r2SCAN gives Mo substituting for In paired with Ga substituting for In in cubic indium sesquioxide (charge +3, on the In site with 6 O at 2.13 to 2.23 Å, atom: O with 1 Mo at 1.81 Å and 2 In at 2.30 to 2.39 Å, 1.8 Å from the defect) an O Bader charge q (ground state) of -1.07 e and a change in O Bader charge relative to the perfect crystal of 0.22 e.
DD-PBE0 predicts that the F dopant at the O site of amorphous In-Zn-O with cation ratio In:Zn = 1:3 (site average) (remark: a learned potential made the glass; not checked against measurements; the sites that gave a value needn't be typical; some of the neutral vacancies are shallow in r2SCAN, and may ionise in a larger cell) has a Fermi level, counted upwards from the conduction band minimum, at which the ion takes two electrons and parts into a neutral O vacancy and a distant ion (charge +1) of 0.55 eV.
LAK on r²SCAN geometries gives a Ga atom (with a share of the trapped electrons; neighbours O at 1.87, 1.97 and 2.11 Å; nearest metal In at 2.64 Å; 1.78 Å from the defect) at an O vacancy (charge 0; the missing O was bonded to 2 In and 1 Ga; nearest metals In at 1.6 Å, Ga at 1.8 Å, In at 2.7 Å, Ga at 3.0 Å and Ga at 3.3 Å) in amorphous In-Ga oxide (In:Ga = 1:2) (remark: such values missed their lab check; a learned potential made the glass) a ⁷¹Ga quadrupolar coupling constant C_Q of -36.7 MHz and an EFG asymmetry parameter η of 0.35.
r2SCAN predicts that the N vacancy paired with B substituting for Si in β-trisilicon tetranitride (N site, CN = 3 (Si), d_avg = 1.73 Å, M = 0 μB (q = 0), 1 μB (q = -1)) (remark: one charge is never the lowest (negative U); such values missed their lab check) has a Franck–Condon relaxation energy in charge state 0 after a vertical transition from charge state -1 of 0.83 eV, a Huang–Rhys factor in charge state 0, starting from the geometry of charge state -1 of 16, an effective phonon energy ħΩ in charge state 0, along the 0/-1 configuration coordinate of 43 meV, a Franck–Condon relaxation energy in charge state -1 after a vertical transition from charge state 0 of 0.74 eV, a Huang–Rhys factor in charge state -1, starting from the geometry of charge state 0 of 15 and an effective phonon energy ħΩ in charge state -1, along the 0/-1 configuration coordinate of 41 meV.
RPBE at r²SCAN's lattice predicts that P substituting for Si paired with B substituting for Ge in zinc-blende GeSi (F-43m, cubic) (atomically ordered alloy, C_3v-symmetric defect with q = 0) has a length of the P–B bond at the defect center in a supercell of 64 lattice sites with single-k-point sampling of 2.070 Å.
DD-PBE0 on HSE06 geometries gives the Al vacancy paired with C substituting for Al in α-aluminium oxide (R-3c, rhombohedral) (charge 0, spin 1, about C1 symmetry, nucleus: C with 3 O at 1.28 to 1.29 Å, part of the defect, 6.87 Å from the atom with the most spin) (remark: the ground state is unsure) an isotropic ¹³C hyperfine coupling constant of 0.01 MHz, an axial component b of the carbon-13 hyperfine tensor (A∥ = a + 2b) of 0.38 MHz and a Voronoi atomic spin population ρ of 0.000 electrons.
LAK ΔSCF on r²SCAN geometries predicts that a Mo atom (bonded to 1 H at 1.85 Å and 10 Mo at 2.60 to 3.18 Å; bonded to the added H; in the electrode's outer plane) at H on O's site (1.8 Å into the monoclinic HfO2(010) from the electrode's outer plane) in a stack of Mo(110)/m-HfO2(010)/Mo(110) stack with 5.6 extra O atoms per nm² (remark: atoms' shifts narrowly missed their lab check; one small model of the interface) has a Mo 3d5/2 BE (vs. EF, calibrated to one measured line) of 227.82 eV and a Mo 3d core-level shift (CLS) referenced to the mean binding energy within the electrode in the absence of the defect of -0.37 eV.
HSE06 predicts that interstitial O near the interface of SiO2 on Si0.75Ge0.25(001) strained to Si (0.1 Å into the Si0.75Ge0.25 from interface 1, bonded to 2 Si at charge 0, bonded to 2 Si at charge -2) (remark: one site in one model) has a total spin moment in charge state 0 of 0.00 μ_B, a shortest bond length of the O atom, to Si, charge state 0 of 1.615 Å and an IAO partial charge on O (charge state 0) of -0.90 e.
LDA predicts that Hf0.5Zr0.5O2 in the antipolar Pbca structure, dual-substituted on the cation sublattice with 12.5% Sc and 6.25% W (zero external stress, random alloy modelled by one Hf13Zr13Sc4W2O64 SQS) (remark: not checked against measurements) has a computed energy gap (counting any defect levels) of 2.30 eV.
r²SCAN+rVV10 gives the band of the C-Si stretch of SiH2 bonded to C and Cl (mixed with the Si-C stretch of C bonded to four Si; one mode per cell) at the reacting site after the step SiH2Cl2(g) → SiH2Cl* + Cl* (at the two atoms of one dimer (bare Si and bare C)) on Si (001) (2×1 phase, H-capped elsewhere) (2.4 nm² surface cell) (remark: the product may have lower forms) an average bond length for the stretching mode of 1.888 Å, a longitudinal interatomic force constant (Cartesian IFC) of the bond of 11.5 eV/Å² and a participation of the named motion in the band of 65 %.
binary-encounter-Bethe (BEB) theory on Hartree-Fock orbitals with an ωB97M-V threshold predicts that gaseous RhH3 (name: rhodium trihydride) (remark: not checked against measurements) has a total EI cross section (10 eV) of 0.111 Å², a total EI cross section (12 eV) of 0.525 Å² and a total EI cross section (15 eV) of 1.76 Å².
r2SCAN predicts that the 10 non-hydroxyl O atoms (those within 4 Å of the defect) at interstitial H (charge -1; as a hydroxyl; nearest metals Zn at 2.5 Å, In at 2.6 Å, In at 2.8 Å, In at 2.9 Å and In at 3.3 Å) in amorphous In-Ga-Zn-O (In:Ga:Zn = 10:1:1) (remark: not checked against measurements; a learned potential made the glass; it may ionize in a larger cell; metals trap two of the electrons, and in HSE06 such forms are almost never as stable as charge +1; without the cell's charged background, about 0.2 eV higher per unit of positive charge) has a mean O 1s binding energy shift in the initial-state approximation, relative to the same atoms without the defect of 0.02 eV.
HSE06 predicts that W substituting for Be in wurtzite beryllium monoxide has a shortest W–O bond length, q = +4 of 1.78 Å, an off-centre displacement of the W atom at charge +4 of 0.24 Å, a shortest W–O bond length, q = +3 of 1.77 Å, an off-centre displacement of the W atom at charge +3 of 0.29 Å, a shortest W–O bond length, q = +2 of 1.88 Å and an off-centre displacement of the W atom at charge +2 of 0.27 Å.
LAK on r²SCAN geometries predicts that an O atom (bonded to 4 In; 2.82 Å from the defect) at an O vacancy with two H 2.1 and 4.1 Å away (charge +2; as one H on metal and a hydroxyl; the missing O was bonded to 1 In and 2 Ga; the metals nearest to the vacant site are Ga at 2.4 Å, In at 2.5 Å, Ga at 2.6 Å, In at 3.2 Å and In at 3.3 Å) in amorphous In-Ga-Zn-O (In:Ga:Zn = 3:2:1) (remark: such values missed their lab check; a learned potential made the glass) has a C_Q (e²qQ/h) of ¹⁷O of 2.93 MHz.
TASK on r²SCAN geometries predicts that Al-site-doped AlP (F-43m) with 7.6×10²⁰ C atoms per cm³ (3.12% of that sublattice) (neutral dopants in a periodic supercell, undoped r2SCAN lattice parameters, without SOC) (remark: not checked against measurements) has a doped-to-undoped conduction band velocity ratio at the filling level for one electron per dopant, corrected for supercell band folding of 0.80, a Bloch character of the unfolded conduction band at the filling level for one electron per dopant atom of 66 %, a proportion of conduction-band wavefunction weight on C sites at EF assuming one electron per dopant of 10 % and a conduction-band character from the original atom on the dopant site before substitution, at the one-electron-per-dopant Fermi level of 1.5 %.
r²SCAN on HSE06 geometries predicts that Li substituting for Zn paired with Cu substituting for Zn in zinc monoxide (ZnO) (charge -1, spin 1/2, about Cs symmetry, nucleus: Zn with 4 O at 1.97 to 1.98 Å, 3.25 Å from the atom with the most spin, mean of 2 alike) (remark: the isotropic part lacks core polarization) has an isotropic hyperfine coupling constant of ⁶⁷Zn of 0.48 MHz and a ⁶⁷Zn dipolar hyperfine coupling T (A∥ = a_iso + 2T) of 0.56 MHz.
HSE06 predicts that a Li interstitial paired with In substituting for Hf in monoclinic hafnium dioxide (charge +1, spin 1/2, about C1 symmetry, nucleus: O with 3 Hf at 2.13 to 2.16 Å and 1 O at 2.33 Å, with the most spin) has an isotropic ¹⁷O hyperfine constant A_iso of -53.7 MHz, a ¹⁷O anisotropic HFCC A_aniso (A∥ = A_iso + 2A_aniso) of -77.8 MHz, an electric quadrupole interaction constant eQV_zz/h of O-17 of -8.11 MHz, an EFG asymmetry parameter η of 0.22, a Voronoi atomic spin population ρ of 0.486 electrons and a s-orbital spin population in the atom's PAW sphere of 0.010 electrons.
TASK gives a near-interface carbon interstitial in Al2O3/4H-SiC(0001) (4.0 Å into a-Al2O3 from interface 2 (C-face 4H-SiC(000-1)/Al2O3), coordinated by 1 Al and 2 O in charge state +2, by 5 Al in charge state -4) (remark: one site in one model; one charge is only metastable; includes a wider rearrangement of the stack; not converged with the cell's size; the same calculation in HSE06 missed its lab check) an E(+1/0) − EV in terms of the 4H-SiC valence band edge of -0.37 eV.
r²SCAN+rVV10 predicts that a Pca2_1 ZrO2 (001) slab in vacuum (6 cation layers) (polar c axis, 1×2 cell, 2 OH⁻ on the P+ face and 2 H⁺ on the P− face, 2 Sm_Zr + 1 V_O per 53 Å² cell, Sm in the outermost cation layer of the P+ face) (remark: not checked against measurements; includes a lasting rearrangement of the host; sensitive to the arrangement of H; the k-mesh can miss a band edge; 4f levels left out) has an IP of the P+ surface of 6.28 eV, an ionization potential of the negatively polarized surface of 5.58 eV, an EA (positive polar face) of 2.40 eV, an EA (negative polar face) of 1.70 eV and a computed energy gap (counting any surface states) of 3.88 eV.
HSE06 on r²SCAN geometries gives an O atom (bonded to 1 In and 2 Ga; 3.81 Å from the defect) at an O vacancy holding one H (charge +1; as H on metal; the missing O was bonded to 3 Ga; nearest metals Ga at 1.8 Å, Ga at 1.9 Å, Ga at 2.2 Å, Ga at 3.6 Å and Ga at 3.8 Å) in In-Ga-O in the amorphous phase (In:Ga at. ratio 1:5) (remark: such values missed their lab check; a learned potential made the glass) a C_Q (e²qQ/h) of ¹⁷O of 5.11 MHz.
r2SCAN gives the Al_Si defect near the polar-face SiO2/4H-SiC interface (within the 4H-SiC layer, 1.4 Å from its C-polar (000-1) face adjoining SiO2 at interface 2, site bonded to 4 C) (remark: one site in one model; the same calculation in HSE06 missed its lab check) an E(0/-1) − EV in terms of the 4H-SiC valence band edge of 0.61 eV.
ωB97M-V/C-PCM//B3LYP-D4 predicts that SiH(GeH3)2-H + H2O2 + NH3 in water, oxidation at the Si-H bond (cluster model of SiGe) (stepwise oxidation by 1 molar preassociated etchant with 3 added explicit waters) (remark: this method missed its lab check; the change with temperature is unreliable) has a log10(k_Eyring/s⁻¹) per bond at 80 °C with 1 mol/L pre-associated etchant of -6.3.
r²SCAN+rVV10 predicts that the etch step (*Ge)(*GeF)2GeF + HCl(g) → (*Ge)(*GeF)GeClF + *GeHF (HCl breaking the Ge-Ge chain bond) on F-terminated Ge(110) (one F per surface Ge atom) (cell area 1.36 nm²) has a ZPE correction to the activation energy from the adsorbed state of -0.10 eV, a ΔE_ZPE of the transition state vs. separated reactants of -0.05 eV, a zero-point vibrational energy (ZPVE) correction to the pre-reaction adsorption energy of 0.05 eV and a zero-point energy difference, product minus isolated reactants of 0.06 eV.
ωB97M-V/SMD//B3LYP-D4 predicts that the second intermediate in the aqueous cleavage of the Si-N bond of Si(NH2)2(OH)-NHSiH3 (a cluster model of silicon nitride) by HF (4 further explicit waters, etchant at 1 mol/L, associative path; at this point: adduct) has a WBI of the Si–N bond to the leaving group of 0.43, an IAO partial charge of the central Si of 1.83 e, a partial charge on the leaving nitrogen from intrinsic atomic orbital analysis of -0.94 e and a Wiberg bond order (WBO) of the new silicon–fluorine bond of 0.56.
HSE06 on r²SCAN+rVV10 geometries gives a free-standing (100) film of 6 cation layers cut from antipolar orthorhombic (Pbca) ZrO2 (indexed on a 10.1 × 5.3 × 5.1 Å cell, with 1 HCl taken up on each face per 27 Å² cell) (remark: not checked against measurements; the bare film is only metastable) a ΔE per adsorbed HCl with respect to the clean film (negative when adsorption is favored) of -1.846 eV.
RPBE at r²SCAN's lattice predicts that N on Te's site in ZnTe (F-43m) (charge -1, Td symmetry, local vibrational mode: the 2nd highest of 2, mostly of atoms other than the defect's N) has a harmonic vibrational frequency (64-site supercell, single k-point) of 229 cm^-1.
r2SCAN gives an isolated 0.66 nm thick (100) slab of tantalum(III) nitride (TaN) (Fm-3m, cubic) (3 atomic layers thick, [011] transport direction, T = 300 K) (remark: not checked against measurements) a conductance per unit width in the ballistic limit of 15.1 G₀/nm, an area-normalized ballistic conductance of 1.77 ×10¹⁵ S/m², a ballistic conductance per area normalized to the bulk value of 1.08 and a conductivity normalised by its bulk value at the same constant τ of 0.775.
r2SCAN gives Hf substituting for Y in cubic yttrium(III) oxide (Ia-3, cubic) (Y site surrounded by 6 O atoms averaging 2.28 Å away, m_tot(q = 0) = 1 μB, m_tot(q = -1) = 0 μB, q = 0 not in its ground-state configuration) (remark: such energies were too low in their lab check) a vertical optical ionization energy, electron to the conduction band, initial charge state -1 of 1.20 eV.
r²SCAN+rVV10 predicts that tetragonal (P42/nmc) Hf0.5Zr0.5O2:Ba with Ba at a cation-site fraction of 3.12% and compensating V_O at an O-site fraction of 1.56% (epitaxially strained to the (001) plane of the polar phase at -2% biaxial strain, in its own lowest-energy orientation, single Zr16Hf15BaO63 SQS) (remark: this method missed its lab check; the tetragonal cell is distorted, and is tetragonal only on average) has an energy above the polar Pca2_1 film of 42.2 meV per formula unit.
RPBE + defect scattering theory predicts that the rearranged defect that began as O on Al's site in LiAl (Fd-3m) (remark: not checked against measurements; may not be converged with the cell's size; a host atom left its site as it relaxed; probably only metastable against splitting into two defects) has a residual resistivity increase per at.% of defects, dilute limit of 98.7 μΩ cm per at.%.
HSE06 gives a Li interstitial paired with Fe substituting for Ga in beta-gallia (ground-state configuration in each charge state) (remark: not checked against measurements) an ε(1+/0) − Ev of 3.07 eV, a pressure coefficient of ε(+1/0) − EV of 13 meV/GPa and a d(EC − ET)/dp, +1/0 level of 33 meV/GPa.
r2SCAN predicts that an In atom (bonded to 6 O at 2.12 to 2.33 Å) in In-Zn-O in the amorphous phase (In:Zn at. ratio 2:1) (quenched structure 5, no defects) (remark: such values missed their lab check, which had only other elements; a learned potential made the glass) has a ¹¹⁵In nuclear quadrupole coupling constant (C_Q) of -158 MHz and an EFG asymmetry parameter η of 0.54.